DFT results

* cobalt monosilicide [P213], F trapped at a vacancy of Si, F adjacent to 6 Co and 3 Si: DFT (r2SCAN) minimum F-Co distance 2.10 Å, minimum F-Si distance 2.64 Å, off-center displacement of F from the vacancy at the nearest ideal Si site 0.41 Å